Formula & Space group & Theory & Remark & Formation energy per atom [eV per atom] & lab value \\
\hline
Ba2SnO4 & Fddd & optB88-vdW & - & -2.56 & - \\
HfO$_3$Zn & R$\bar{3}$, no. 148 & MACE-MPA-0 (machine-learned potential) & - & -2.76 & - \\
Au$_2$GaSb & R3m, no. 160 & rev-vdW-DF2 & - & -0.09 & - \\
Ba2Y2LiAg3 & I4mm & SCAN+rVV10 & doubtful: the cell isn't fully relaxed & -0.22 & - \\
Ag$_2$CaMg$_2$ & I4/mmm, no. 139 & r²SCAN & - & -0.20 & - \\
Ba2Ag2O3 & C2/m & r2SCAN+D4 & doubtful: it includes the strain energy of another functional's geometry & -1.67 & - \\
LaPd$_2$Y & P4/mmm, no. 123 & optPBE-vdW & - & -0.86 & - \\
CaLa$_2$Mg & Pmm2, no. 25 & PET-OMat-S (machine-learned potential) & - & 0.01 & - \\
C$_3$HfTa$_2$ & Immm, no. 71 & PBEsol & - & -0.82 & - \\
N$_4$TaV$_2$Zr & Pmm2, no. 25 & HSE06 & - & -1.24 & - \\
γ-CuI & F-43m & HSE06 & - & -0.45 & formation enthalpy -67.8 kJ/mol (marshite, 298 K) \\
CdHg$_4$S$_3$Te$_2$ & Cm, no. 8 & optB88-vdW & doubtful: it includes the strain energy of another functional's geometry & -0.19 & - \\
S$_4$SiSn$_3$Te$_4$ & P1, no. 1 & r2SCAN+D3(BJ) & - & -0.33 & - \\
ordered Hg$_{0.6}$Mg$_{0.4}$Se & R3m, no. 160 & r²SCAN & - & -0.73 & - \\
CCdScY$_2$ & P4/mmm, no. 123 & OFR2 & - & -0.50 & - \\
B$_2$O$_6$PbSi & R$\bar{3}$, no. 148 & r2SCAN+rVV10 & - & -2.47 & - \\
BaMgOPo & P6$_3$mc, no. 186 & PBEsol & - & -1.79 & - \\
MgPb$_2$Se$_5$Sn$_2$ & R3m, no. 160 & PBEsol & - & -0.62 & - \\
AlGa$_3$Mg$_2$O$_8$ & R$\bar{3}$m, no. 166 & r2SCAN+D3(BJ) & doubtful: it includes the strain energy of another functional's geometry & -2.63 & - \\
BSiSbN4 & R3 & PET-OMat-S (machine-learned potential) & - & -0.36 & - \\
Si$_4$Ta$_4$TiZr$_3$ & I4mm, no. 107 & PBEsol & - & -0.70 & - \\
HfZnZr & I4mm, no. 107 & HSE06 & - & -0.19 & - \\
CuMo$_2$NiTi$_8$ & I4/mmm, no. 139 & r²SCAN & - & -0.08 & - \\
CdZn3Se2STe & Cm & PBEsol & - & -0.58 & - \\
Rh$_5$Sn$_3$ & Cmmm, no. 65 & PET-OMat-S (machine-learned potential) & - & -0.37 & - \\
Heusler Co$_2$MnTi & - & PET-OMat-S (machine-learned potential) & - & -0.30 & - \\
CaPd3B & P4mm & HSE06 & - & -0.66 & - \\
Sr2SI2 & R-3m & r2SCAN+D3(BJ) & - & -2.31 & - \\
F$_6$GaLiNa$_2$ & Fm$\bar{3}$m, no. 225 & SevenNet-0 (machine-learned potential) & - & -2.74 & - \\
Co$_4$GdMn & F$\bar{4}$3m, no. 216 & PBEsol & not the ground state & 0.00 & - \\
InGaMo2O8 & P-3m1 & SCAN & - & -1.98 & - \\
CCoY$_2$Zn & P4/mmm, no. 123 & optB88-vdW & - & -0.47 & - \\